Simulation summary

| compound | space group | functional | result |
|---|---|---|---|
| rock salt MnN | Fm-3m | r2SCAN+DMFT at 600 K | relative contribution of one type of magnetic ion to the states at the poorer band edge (DMFT) 0.00 %; average long-lived magnetic moment of the Mn atoms from DMFT 3.13 Bohr magnetons |
| MgNi4O9 | P2/c | r2SCAN+DMFT at 600 K | relative contribution of one type of magnetic ion to the states at the poorer band edge (DMFT) 4 % |
| Bi2NiO6 | P42/mnm | r2SCAN+DMFT at 600 K | relative contribution of one type of magnetic ion to the states at the poorer band edge (DMFT) 0.00 % |
| CrAlF5 | Immm | r2SCAN+DMFT at 600 K | relative contribution of one type of magnetic ion to the states at the poorer band edge (DMFT) 93 %; average long-lived magnetic moment of the Cr atoms from DMFT 3.95 Bohr magnetons |
| ordered K1.5Na0.5FeO4 | P-3m1 | PBEsol+DMFT at 600 K | relative contribution of one type of magnetic ion to the states at the poorer band edge (DMFT) 44 % |
| GaV3O8 | Cm | r2SCAN+DMFT at 600 K | relative contribution of one type of magnetic ion to the states at the poorer band edge (DMFT) 33 % |
| Ni5Na4O10 | P-1 | r2SCAN+DMFT at 600 K | relative contribution of one type of magnetic ion to the states at the poorer band edge (DMFT) 19 % |
| CoAs2O6 | P-31m | PBEsol+DMFT at 600 K | relative contribution of one type of magnetic ion to the states at the poorer band edge (DMFT) 0.00 % |
| Th2S3-type Ti2O3 | Pnma | r2SCAN+DMFT at 600 K | relative contribution of one type of magnetic ion to the states at the poorer band edge (DMFT) 0.00 % |
| HfV3O9 | Cc | r2SCAN+DMFT at 600 K | relative contribution of one type of magnetic ion to the states at the poorer band edge (DMFT) 34 % |
| Na3Ni2SbO6 | C2/m | r2SCAN+DMFT at 600 K | relative contribution of one type of magnetic ion to the states at the poorer band edge (DMFT) 0.00 % |
| GaFeMgO4 | Imma | PBEsol+DMFT at 600 K | relative contribution of one type of magnetic ion to the states at the poorer band edge (DMFT) 41 % |
| ZrFeF6 | P-1 | PBEsol+DMFT at 600 K | relative contribution of one type of magnetic ion to the states at the poorer band edge (DMFT) 0.00 % |
| Ni5GeO10B2 | Pmc2_1 | r2SCAN+DMFT at 600 K | relative contribution of one type of magnetic ion to the states at the poorer band edge (DMFT) 0.00 % |
| sarcopside-type Ni3P2O8 | P2_1/c | PBEsol+DMFT at 600 K | relative contribution of one type of magnetic ion to the states at the poorer band edge (DMFT) 68 % |
| Ta2VO6 | P42/mnm | PBEsol+DMFT at 600 K | relative contribution of one type of magnetic ion to the states at the poorer band edge (DMFT) 7 % |